Calculations on Ba4RhO6 (I4/mmm) with DFT-r2SCAN yield a closest Rh–O contact distance of 1.99 Å and a closest Ba–O contact distance of 2.66 Å.
Calculations on AgCu5Cl12 (P-1) with r2SCAN+rVV10 yield a closest Cu–Cl contact distance of 2.25 Å and a closest Ag–Cl contact distance of 2.45 Å.
With DFT-r2SCAN, we obtain for Zr3SnC (Cmcm, No. 63) a closest Zr–C contact distance of 2.30 Å and a closest Zr–Sn contact distance of 3.01 Å.
Calculations on CsNiNp2S4 (Cmcm, No. 63) with DFT-r2SCAN yield a closest Ni–S contact distance of 2.29 Å, a closest Np–S contact distance of 2.71 Å and a closest Cs–S contact distance of 3.42 Å.
With r2SCAN+rVV10, we obtain for Fr2LiEuBr6 (Fm-3m, No. 225) a closest Li–Br contact distance of 2.71 Å, a closest Eu–Br contact distance of 2.84 Å and a closest Fr–Br contact distance of 3.93 Å.
With DFT-r2SCAN, we obtain for CaAl (Cmcm, No. 63) a minimum Al–Al interatomic distance of 2.72 Å and a closest Ca–Al contact distance of 3.22 Å.
Calculations on Rb4V6O12(TeO6)(TeO3)2 (R-3c, No. 167) with DFT-r2SCAN yield a closest V–O contact distance of 1.62 Å, a closest Te–O contact distance of 1.91 Å and a closest Rb–O contact distance of 2.93 Å.
With r2SCAN+U, we obtain for Eu2Mn(BO3)2 (C2/m, No. 12) a closest B–O contact distance of 1.37 Å, a closest Mn–O contact distance of 2.16 Å and a closest Eu–O contact distance of 2.58 Å.
With r2SCAN+rVV10, we obtain for Sr3Al2Sb4 (C2/m, No. 12) a closest Al–Sb contact distance of 2.64 Å and a closest Sr–Sb contact distance of 3.26 Å.
With DFT-r2SCAN, we obtain for K2BaCeF8 (I-4m2, No. 119) a closest Ce–F contact distance of 2.29 Å, a closest Ba–F contact distance of 2.65 Å and a closest K–F contact distance of 2.68 Å.
Calculations on KNa2AsO4 (I-42m, No. 121) with DFT-r2SCAN yield a closest As–O contact distance of 1.70 Å, a closest Na–O contact distance of 2.28 Å and a closest K–O contact distance of 2.81 Å.
Calculations on LiEuTbS3 (C2/m, No. 12) with DFT-r2SCAN yield a closest Li–S contact distance of 2.47 Å, a closest Tb–S contact distance of 2.72 Å and a closest Eu–S contact distance of 2.94 Å.